Within rev-vdW-DF2, the band of the symmetric Ga-C stretch of CH3 bonded to Ga (one mode per cell) at the reacting site after the step Hf-O-H* + GaMe3 → Hf-O-GaMe2* + CH4 (earlier: HfCl4 binds at O-H and loses Cl as HCl, then H2O replaces the grafted group's Cl with OH, releasing HCl (three times)) on α-cristobalite SiO2(101) with a single-silanol density of 4.9 nm⁻² (cell area 1.6 nm²) (remark: such values missed their lab check in r2SCAN+rVV10; the product may have lower forms) is found to have a harmonic wavenumber of 521 cm-1.